DFT results

Calculations on a surface Si atom (bonded to 3 N and H; 0.4 Å below the adsorbate-free surface's top heavy atom) beside intact adsorbed SiH3(NiPr2) on clean (0001) surface of β-Si3N4 (surface concentration Γ = 0.67 nm⁻²) with HSE06 ΔSCF on r2SCAN+rVV10 geometries (remark: its lab check passed, but had no case like this; the surface is metastable, as it has a lower form; at best metastable, as a reacted form is lower) yield a core-level Si 2p3/2 binding energy (from the vacuum level of the adsorbate-free surface, calibrated to one measured line) of 107.08 eV and a core-level Si 2p3/2 binding-energy shift (relative to the substrate's own line) of 0.26 eV. With HSE06 ΔSCF on r2SCAN+rVV10 geometries, we obtain for a surface Si atom (bonded to F and 3 O, and to N of the adsorbate; 1.2 Å below the adsorbate-free surface's top heavy atom) beside intact adsorbed SiMe2(NMe2)2 on α-cristobalite SiO2(101) with 4.9 F per nm² (coverage 0.61 per nm²) (remark: its lab check passed, but had no case like this) a core-level Si 2p3/2 binding energy (from the vacuum level of the adsorbate-free surface, calibrated to one measured line) of 109.52 eV and a core-level Si 2p3/2 binding-energy shift (relative to the substrate's own line) of -0.33 eV. With HSE06 ΔSCF on r2SCAN+rVV10 geometries, we obtain for a surface Si atom (bonded to 4 Si; 1.0 Å below the adsorbate-free surface's top heavy atom) beside reacted AlMe2Cl (split into CH3AlCl (on Si) and CH3 (on Si)) on clean Si(111) 2×2, adatom/rest-atom reconstructed (surface concentration Γ = 0.65 nm⁻²) (remark: its lab check passed, but had no case like this; the real surface's full reconstruction is left out; other products may be lower) a core-level Si 2p3/2 binding energy (from the vacuum level of the adsorbate-free surface, calibrated to one measured line) of 104.55 eV and a core-level Si 2p3/2 binding-energy shift (relative to the substrate's own line) of 0.45 eV.